Calculated properties

We ran PBE on alpha-Pt2Si (remark: without LO-TO splitting) and found that its highest phonon wavenumber at q = 0 (without LO–TO splitting) is 331 cm-1.